First-principles data

Formula; Symmetry; System; Functional; Remark; Surface energy γ [J m-2]
BaIn₃Bi₂; C2/m, monoclinic; (110) slab, 5.3 Å thick; PBEsol; -; 0.44
W₅Mo₄; I4/mmm, tetragonal; (100) slab, 14.1 Å thick; HSEsol; doubtful: it includes the strain energy of another functional's geometry; 4.58
Ba₂MgF₆; P3̄m1, trigonal; (101̄0) slab, 9.9 Å thick; vdW-DF2; doubtful: it includes the strain energy of another functional's geometry; 0.76
CaCdPH; P6₃mc, hexagonal; (112̄0) slab, 10.5 Å thick; LDA; doubtful: it includes the strain energy of another functional's geometry; 0.83
ScAu₂AgGa₂; P3̄m1, trigonal; (112̄0) slab, 8.9 Å thick; r²SCAN; -; 1.11
KHfO₃; C2/c, monoclinic; (110) slab, 7.7 Å thick; rMS-RPBEl; doubtful: it includes the strain energy of another functional's geometry; 0.27
Au₃Ag₅; I4̄m2, tetragonal; (100) slab, 8.1 Å thick; HSE06; doubtful: it includes the strain energy of another functional's geometry; 0.91
SnGe₄Te₅; Cm, monoclinic; (010) slab, 4.2 Å thick; r2SCAN+rVV10; doubtful: it includes the strain energy of another functional's geometry; 0.32
Sr₂Pd₂Ag; P4/mbm, tetragonal; (100) slab, 7.4 Å thick; SevenNet-l3i5 (machine-learned potential); -; 0.47
Pt₂Pd₅; C2/m, monoclinic; (001) slab, 12.2 Å thick; BEEF-vdW; doubtful: it includes the strain energy of another functional's geometry; 1.56
VPdAu; I4mm; (110) surface, 5.8 Å film; LDA; doubtful: it includes the strain energy of another functional's geometry; 2.25
CaTaNO₂; I4/mcm, tetragonal; (100) slab, 10.9 Å thick; SOGGA; doubtful: it includes the strain energy of another functional's geometry; 1.27
inverse trirutile WV₂O₆; -; (001) slab, 4.3 Å thick; HSE06; doubtful: it includes the strain energy of another functional's geometry; 1.60
TbNi2Si2; I4/mmm; (100) surface, 5.9 Å film; MACE-MPA-0 (machine-learned potential); -; 1.64
Ag₂CuInS₄; I4̄, tetragonal; (100) slab, 8.4 Å thick; PBEsol; -; 0.44
SrMgGe3; Cmcm; (001) surface, 6.1 Å film; r²SCAN; doubtful: it includes the strain energy of another functional's geometry; 0.70
Sc₂Cu₂Sn; P4/mbm, tetragonal; (101) slab, 6.2 Å thick; PBEsol; -; 1.56
SrSbO₂Cl; Cmcm, orthorhombic; (100) slab, 5.6 Å thick; SevenNet-0+D3(BJ) (machine-learned potential); -; 0.93
O3-type sodium titanium disulfide; -; (112̄0) slab, 10.4 Å thick; BEEF-vdW; doubtful: it includes the strain energy of another functional's geometry; 0.58
Mg2HfPt3; P-3m1; (10-10) surface, 7.9 Å film; rev-vdW-DF2; doubtful: it includes the strain energy of another functional's geometry; 1.74
Ta3VW4; P4/mmm; (110) surface, 6.7 Å film; r²SCAN; -; 3.14
MgZr₃N₄; I4/mmm, tetragonal; (100) slab, 4.5 Å thick; r²SCAN; -; 1.56
La2AuGe; Fm-3m; (110) surface, 5.3 Å film; HISS+SOC; doubtful: it includes the strain energy of another functional's geometry; 0.79
MgH₂OCl₂; Pnma, orthorhombic; (100) slab, 8.8 Å thick; BLYP; doubtful: it includes the strain energy of another functional's geometry; 0.20